- the gas-phase oxidative addition Rh(Me-amd)(CO)2 + H2O → RhH(Me-amd)(OH)(CO)2, Me-amd: N,N'-dimethylacetamidinate: PW6B95-D3(BJ)//ωB97X-D3(BJ) (remark: the same calculation in ωB97M-V missed its lab check on transition metals' reaction enthalpies; a species has a lower, rearranged form) ΔH of reaction at 298 K 100.6 kJ mol⁻¹
- gas-phase formation of Ti(NH₂NH)Cl₃ and CH₄ from Ti(CH₃)Cl₃ and N₂H₄ by protonolysis: CCSD(T)//ωB97X-D3(BJ) (remark: the same calculation in ωB97M-V missed its lab check on transition metals' reaction enthalpies) ΔH of reaction at 298 K -158.8 kJ mol⁻¹
- gas-phase protonolysis Sc(N(CH₃)₂)3 + HI → Sc(N(CH₃)₂)2I + HN(CH₃)₂: r²SCAN-D4//ωB97X-D3(BJ) (remark: the same calculation in ωB97M-V missed its lab check on transition metals' reaction enthalpies) ΔH of reaction at 298 K -123.1 kJ mol⁻¹
- insertion channel of the gas-phase SiHCl + TiBr₄ reaction leading to Ti(SiHBrCl)Br₃: r²SCAN-D4//ωB97X-D3(BJ) (remark: the same calculation in ωB97M-V missed its lab check on transition metals' reaction enthalpies) ΔH of reaction at 298 K -124.8 kJ mol⁻¹
- gas-phase formation of Pt(HCOO)F₅ and HF from PtF₆ and HCOOH by protonolysis: ωB97M-V//ωB97X-D3(BJ) (remark: this method missed its lab check on transition metals' reaction enthalpies; strong spin-orbit coupling is left out) ΔH of reaction at 298 K -99.0 kJ mol⁻¹, reaction Gibbs energy Δ_rG at 100 °C and 1 bar -97.7 kJ mol⁻¹, reaction Gibbs energy Δ_rG at 200 °C and 1 bar -97.4 kJ mol⁻¹, reaction Gibbs energy Δ_rG at 300 °C and 1 bar -97.2 kJ mol⁻¹, reaction Gibbs energy Δ_rG at 400 °C and 1 bar -97.2 kJ mol⁻¹
- metathesis reaction MoF₅(g) + SiH₃N(CH₃)₂(g) → Mo(N(CH₃)₂)F₄(g) + SiH₃F(g): PW6B95-D3(BJ)//ωB97X-D3(BJ) (remark: not checked against measurements) ΔH of reaction at 298 K -135.5 kJ mol⁻¹
- gas-phase reaction Ru(acac)2(CO) + cyclo[NHSiH2NHSiH2] → RuH(cyclo[NSiH2NHSiH2])(acac)2(CO), second reactant: a molecular model of a silazane ring of two Si; surface modeled: silicon nitride; acac: acetylacetonate: PBE0-D3(BJ)//ωB97X-D3(BJ) (remark: not checked against measurements; the pair has a much lower bound form, so the molecule may stay on the site instead; the product's new H bridges the metal and a ligand's carbon; a structure keeps a stray imaginary mode; a species has a lower, rearranged form; the path may end in a higher isomer of the product) ΔH of reaction at 298 K 80.3 kJ mol⁻¹
- gas-phase formation of GeCl₂F₂ and HCl from GeCl₃F and HF by protonolysis: PBE0-D3(BJ)//ωB97X-D3(BJ) ΔH of reaction at 298 K 9.6 kJ mol⁻¹
- the gas-phase ligand exchange Hf(CH3O)4 + Zn(C2H5)2 → Hf(C2H5)(CH3O)3 + Zn(C2H5)(CH3O): PBE0-D3(BJ)//ωB97X-D3(BJ) (remark: not checked against measurements) ΔH of reaction at 298 K 105.0 kJ mol⁻¹
- the gas-phase ligand exchange ScCp2Cl + Al(CH3)3 → Sc(CH3)CpCl + Al(CH3)2Cp: PW6B95-D3(BJ)//ωB97X-D3(BJ) (remark: not checked against measurements) ΔH of reaction at 298 K 143.9 kJ mol⁻¹
- gas-phase abstraction SiH(N(CH3)2)3 + O → Si(N(CH3)2)3 + OH: ωB97M-V//ωB97X-D3(BJ) ΔH of reaction at 298 K -28.8 kJ mol⁻¹, reaction Gibbs energy Δ_rG at 100 °C and 1 bar -44.6 kJ mol⁻¹, reaction Gibbs energy Δ_rG at 200 °C and 1 bar -48.6 kJ mol⁻¹, reaction Gibbs energy Δ_rG at 300 °C and 1 bar -52.5 kJ mol⁻¹, reaction Gibbs energy Δ_rG at 400 °C and 1 bar -56.4 kJ mol⁻¹
- gas-phase ligand-exchange reaction Ta(CH₃)₃Cl₂ + GeH₄ → TaH(CH₃)₃Cl + GeH₃Cl: PBE0-D3(BJ)//ωB97X-D3(BJ) (remark: not checked against measurements) ΔH of reaction at 298 K 115.1 kJ mol⁻¹
- gas-phase ligand-exchange reaction YCl₃ + SiH₂I₂ → YCl₂I + SiH₂ClI: PW6B95-D3(BJ)//ωB97X-D3(BJ) (remark: not checked against measurements) ΔH of reaction at 298 K -4.8 kJ mol⁻¹
- gas-phase oxidative addition Ru(cod)(CO)2 + H2O → RuH(cod)(OH)(CO)2, cod: 1,5-cyclooctadiene: PW6B95-D3(BJ)//ωB97X-D3(BJ) (remark: the same calculation in ωB97M-V missed its lab check on transition metals' reaction enthalpies) ΔH of reaction at 298 K -16.9 kJ mol⁻¹
- the gas-phase ligand exchange SiH3OCH3 + BH3 → SiH4 + BH2OCH3: PW6B95-D3(BJ)//ωB97X-D3(BJ) (remark: not checked against measurements) ΔH of reaction at 298 K -77.4 kJ mol⁻¹
- the gas-phase protolysis TaI5 + CH3CH(CH3)OH → Ta(CH3CH(CH3)O)I4 + HI: ωB97M-V//ωB97X-D3(BJ) (remark: this method missed its lab check on transition metals' reaction enthalpies) ΔH of reaction at 298 K -74.2 kJ mol⁻¹, reaction Gibbs energy Δ_rG at 100 °C and 1 bar -65.7 kJ mol⁻¹, reaction Gibbs energy Δ_rG at 200 °C and 1 bar -63.0 kJ mol⁻¹, reaction Gibbs energy Δ_rG at 300 °C and 1 bar -60.3 kJ mol⁻¹, reaction Gibbs energy Δ_rG at 400 °C and 1 bar -57.6 kJ mol⁻¹
- gas-phase formation of RhCl₄F₂ and HF from RhCl₃F₃ and HCl by protonolysis: PW6B95-D3(BJ)//ωB97X-D3(BJ) (remark: the same calculation in ωB97M-V missed its lab check on transition metals' reaction enthalpies; a ground state's spin is unsure; a species has a lower, rearranged form) ΔH of reaction at 298 K -75.3 kJ mol⁻¹
- the gas-phase protolysis InF3 + CH3CH2OH → In(CH3CH2O)F2 + HF: ωB97M-V//ωB97X-D3(BJ) ΔH of reaction at 298 K 18.0 kJ mol⁻¹, reaction Gibbs energy Δ_rG at 100 °C and 1 bar 22.7 kJ mol⁻¹, reaction Gibbs energy Δ_rG at 200 °C and 1 bar 24.6 kJ mol⁻¹, reaction Gibbs energy Δ_rG at 300 °C and 1 bar 26.5 kJ mol⁻¹, reaction Gibbs energy Δ_rG at 400 °C and 1 bar 28.4 kJ mol⁻¹
- gas-phase abstraction W((CH3)3CN)2(N(CH3)2)2 + H → W(CH3C(CH2)(CH3)N)((CH3)3CN)(N(CH3)2)2 + H2: PW6B95-D3(BJ)//ωB97X-D3(BJ) (remark: the same calculation in ωB97M-V missed its lab check on transition metals' reaction enthalpies) ΔH of reaction at 298 K -4.9 kJ mol⁻¹
- reaction SiH₂I₂(g) + SiH₂Cl₂(g) → SiH₂ISiHCl₂(g) + HI(g): PW6B95-D3(BJ)//ωB97X-D3(BJ) (remark: not checked against measurements) ΔH of reaction at 298 K 73.9 kJ mol⁻¹
- the gas-phase protolysis Co(acac)2 + (CH3)3CNH2 → Co((CH3)3CNH)(acac) + Hacac, Hacac: acetylacetone (enol), acac: acetylacetonate: PW6B95-D3(BJ)//ωB97X-D3(BJ) (remark: the same calculation in ωB97M-V missed its lab check on transition metals' reaction enthalpies) ΔH of reaction at 298 K 147.3 kJ mol⁻¹
- insertion channel of the gas-phase GeH₂ + SiCl(CH₃)₃ reaction leading to CH₃GeH₂SiCl(CH₃)CH₃: r²SCAN-D4//ωB97X-D3(BJ) ΔH of reaction at 298 K -163.0 kJ mol⁻¹
- gas-phase protolysis Hf(N(CH3)2)3Cp + CH3OH → Hf(N(CH3)2)2(CH3O)Cp + HN(CH3)2: PBE0-D3(BJ)//ωB97X-D3(BJ) (remark: the same calculation in ωB97M-V missed its lab check on transition metals' reaction enthalpies) ΔH of reaction at 298 K -69.4 kJ mol⁻¹
- the gas-phase ligand exchange SnH3(CH3) + SiH4 → SnH4 + SiH3CH3: r²SCAN-D4//ωB97X-D3(BJ) (remark: not checked against measurements) ΔH of reaction at 298 K -20.3 kJ mol⁻¹
- gas-phase protolytic ligand exchange between HfCl₄ and CH₃C(O)OH forming Hf(CH₃C(O)O)Cl₃ and HCl: PW6B95-D3(BJ)//ωB97X-D3(BJ) (remark: the same calculation in ωB97M-V missed its lab check on transition metals' reaction enthalpies) ΔH of reaction at 298 K -15.1 kJ mol⁻¹
- the gas-phase abstraction Nb(N(CH3)2)5 + CH3 → Nb(CH3NCH2)(N(CH3)2)4 + CH4: ωB97M-V//ωB97X-D3(BJ) (remark: this method missed its lab check on transition metals' reaction enthalpies) ΔH of reaction at 298 K -129.3 kJ mol⁻¹, reaction Gibbs energy Δ_rG at 100 °C and 1 bar -137.2 kJ mol⁻¹, reaction Gibbs energy Δ_rG at 200 °C and 1 bar -138.1 kJ mol⁻¹, reaction Gibbs energy Δ_rG at 300 °C and 1 bar -138.6 kJ mol⁻¹, reaction Gibbs energy Δ_rG at 400 °C and 1 bar -138.9 kJ mol⁻¹
- gas-phase abstraction pathway from B(CH₃)₃ + CF₃ to B(CH₂)(CH₃)₂ + CHF₃: PW6B95-D3(BJ)//ωB97X-D3(BJ) ΔH of reaction at 298 K -37.0 kJ mol⁻¹
- the gas-phase protolysis Ir(acac)(CO)2 + CH3SH → Ir(CH3S)(CO)2 + Hacac, Hacac: acetylacetone (enol), acac: acetylacetonate: PW6B95-D3(BJ)//ωB97X-D3(BJ) (remark: the same calculation in ωB97M-V missed its lab check on transition metals' reaction enthalpies) ΔH of reaction at 298 K 93.8 kJ mol⁻¹
- the gas-phase insertion Pt(CH3)3Cp + SiHCl → Pt(SiHClCH3)(CH3)2Cp: r²SCAN-D4//ωB97X-D3(BJ) (remark: the same calculation in ωB97M-V missed its lab check on transition metals' reaction enthalpies) ΔH of reaction at 298 K -347.6 kJ mol⁻¹
- gas-phase reaction Ni(CH2CHCH2)Cp + SiCl(CH₃)₃ → NiCpCl + Si(CH₂CHCH₂)(CH₃)₃: CCSD(T)//ωB97X-D3(BJ) (remark: not checked against measurements; a large T1 diagnostic) ΔH of reaction at 298 K 89.1 kJ mol⁻¹
- gas-phase formation of In(CH₃S)Cl₂ and HCl from InCl₃ and CH₃SH by protonolysis: CCSD(T)//ωB97X-D3(BJ) ΔH of reaction at 298 K 15.3 kJ mol⁻¹
- gas-phase CH₄ activation by IrCl₃ through oxidative addition to yield IrH(CH₃)Cl₃: PBE0-D3(BJ)//ωB97X-D3(BJ) (remark: the same calculation in ωB97M-V missed its lab check on transition metals' reaction enthalpies; a species has a lower, rearranged form; strong spin-orbit coupling is left out) ΔH of reaction at 298 K 6.5 kJ mol⁻¹